Computed values

Q: What does BEEF-vdW give for a bromine-for-selenium substitution (Br_Se) (site 2 of 3) in ordered PtSe₁.₂Te₀.₈ (P1̄, #2) (1 in 12)?
A: The DOS within ~0.4 eV of E_F is 0.392 states/eV per atom.

Task: estimate the HSE06 result for a (010) film of La3Bi7 (about 13 Å thick, with Sn for the outermost Bi).
Answer: workfunction 3.4 eV

Task: estimate the PET-MAD-S 1.6 (machine-learned potential) result for neutral hydrogen in an interstitial position (Hᵢ) in ordered Hf₀.₅Ti₀.₅Si₂ (Pmma, #51) (48-atom cell, from the pure elements).
Answer: formation enthalpy 1.0 eV

Task: estimate the r²SCAN result for a neutral Zn vacancy (site 1 of 3) in Cu6Zn6In (C2/m) (26-atom cell).
Answer: average outward displacement of the defect's nearest neighbors -0.066 Å and maximum host-atom displacement 0.937 Å

Task: estimate the PBEsol result for a silver-for-molybdenum substitution (Ag_Mo) (next to 4 Nb and 4 W) in Mo₄Nb₃W₂ (P3̄m1, #164) (1 in 16).
Answer: DOS within ~0.4 eV of E_F 0.584 states/eV per atom

Q: What does PBEsol give for a strontium-for-barium substitution (Sr_Ba) in Ba₃Pt₄Sn₄ (I4̄2m, #121) (1 in 9)?
A: The DOS within ~0.4 eV of E_F is 0.609 states/eV per atom.

Q: What does vdW-DF3-opt1 give for ordered PdSe₀.₂₅S₁.₇₅ (P3m1, #156)?
A: The calculated band gap E_g is 0.0 eV.

Task: estimate the PBEsol result for a magnesium-for-silver substitution (Mg_Ag) (site 2 of 3) in Ag₅Pt₃ (P4/mmm, #123) (1 in 20).
Answer: substitution energy -1.4 eV

Q: What does HSE06 give for a (100) slab of IrMo₃Pt₂ (P2/m, #10) (9.7 Å film) (remark: doubtful: it includes the strain energy of another functional's geometry)?
A: The surface energy is 2.7 J/m².

Task: estimate the PBEsol result for a lithium-for-zinc substitution (Li_Zn) (next to 1 S and 3 Se) in ordered Cd₀.₄Zn₀.₆S₀.₂Se₀.₈ (C2, #5) (1 in 9).
Answer: substitution energy 0.2 eV

Q: What does HISS give for a chlorine-for-oxygen substitution (Cl_O) (3-fold site) in AsNaNiO₄ (R3̄, #148) (1 in 24)?
A: The calculated largest energy gap near the Fermi level is 2.390 eV, the calculated energy gap between occupied and unoccupied states is 2.390 eV, the net spin magnetisation per cell is 11 Bohr magnetons and the maximum local spin moment is 1.778 Bohr magnetons.

Task: estimate the GAM result for a (112̄0) slab of β-niobium subcarbide (P3̄1m, #162) (8.1 Å film).
Answer: DOS within ~0.2 eV of E_F 0.786 states/eV per atom

Q: What does HSE06 give for Cd₅HgTe₆ (C2, #5)?
A: The formation enthalpy is -0.5 eV per atom.

Task: estimate the r²SCAN result for a (101̄1) slab of Ga₄Mn₃ (R3̄m, #166) (10.6 Å film).
Answer: DOS within ~0.2 eV of E_F 0.486 states/eV per atom, spin polarisation of the electronic states near the Fermi level -25.73 % and maximum local spin moment 4.001 Bohr magnetons

Q: What does HSE06 give for a (110) slab of MgNbPt₂ (P4/mmm, #123) (6.1 Å film)?
A: The workfunction is 4.4 eV.

Q: What does r²SCAN give for Ni₂SnY₂ (Immm, #71)?
A: The DOS within ~0.2 eV of E_F is 0.669 states/eV per atom.

Task: estimate the r²SCAN result for Zr4Zn2In5 (P2/m).
Answer: formation enthalpy -0.4 eV per atom

Task: estimate the r²SCAN+D3(BJ) result for a sheet of ordered In₀.₅Ga₀.₅Te (P3̄m1, #164) (2 layers).
Answer: E_vac − E_CBM 3.9 eV

Task: estimate the PBEsol result for a (112̄0) slab of AgInTi (P6₃/mmc, #194) (9.3 Å film).
Answer: workfunction 4.5 eV

Task: estimate the LDA result for F₂NiS₅Se (P1, #1).
Answer: formation enthalpy -0.7 eV per atom

Q: What does N12-SX give for the (11-20) surface of Na2CdSTe (P3m1) (4.6 Å film)?
A: The calculated minimum direct band gap is 2.845 eV.

Task: estimate the rev-vdW-DF2 result for a (001) slab of Ga₂SrZn (Cmcm, #63) (10.1 Å film).
Answer: workfunction 4.1 eV

Q: What does PBEsol give for neutral antisite iridium on the niobium sublattice (Ir_Nb) (12-fold site) in IrNb₄Ru₅ (P1̄, #2) (30-atom cell)?
A: The DOS within ~0.4 eV of E_F is 0.727 states/eV per atom.

Task: estimate the r²SCAN result for a (100) slab of Bi₂SeTe₂ (P2₁/m, #11) (12.3 Å film).
Answer: E_vac − E_CBM 4.5 eV

Q: What does r²SCAN give for a neutral vacancy on the antimony sublattice (V_Sb) in La₅SbSi₂ (Fmmm, #69) (32-atom cell, from the pure elements) (remark: doubtful: the cells may differ in a second way, such as a distortion that only some of them made, so their differences needn't come from the stated change)?
A: The formation enthalpy is 4.2 eV.

Task: estimate the r²SCAN+rVV10 result for an arsenic-for-carbon substitution (As_C) in H₃Sn₂PCO₃Cl₂ (P1̄, #2) (1 in 4).
Answer: net spin magnetisation per cell 1 Bohr magnetons and maximum local spin moment 0.163 Bohr magnetons

Task: estimate the HSE06 result for CoFe₂Pt₃ (P4/mmm, #123).
Answer: DOS within ~0.4 eV of E_F 0.411 states/eV per atom, spin polarisation of the electronic states near the Fermi level -50.18 % and maximum local spin moment 3.539 Bohr magnetons

Q: What does r²SCAN give for a titanium-for-niobium substitution (Ti_Nb) in NbSn₅ (Pmma, #51) (1 in 4)?
A: The DOS within ~0.4 eV of E_F is 0.440 states/eV per atom.

Task: estimate the r²SCAN-L result for a neutral vacancy on the carbon sublattice (V_C) (site 1 of 4) in C₇Hf₆Ti (R3̄m, #166) (42-atom cell).
Answer: DOS within ~0.4 eV of E_F 0.164 states/eV per atom

Q: What does r²SCAN give for Al substituting for Ga (6-fold site) in LaNiGa3 (I4mm) (1 in 15)?
A: The DOS within ~0.4 eV of E_F is 0.470 states/eV per atom.

Task: estimate the PBEsol result for a (10-11) film of Al₂CoNi₂ (about 9 Å thick (on the ordered crystal's own axes)).
Answer: DOS within ~0.2 eV of E_F 0.951 states/eV per atom and maximum local spin moment 0.230 Bohr magnetons

Task: estimate the PET-MAD-S 1.6 (machine-learned potential) result for WIr8 (I4/mmm).
Answer: formation enthalpy -0.1 eV per atom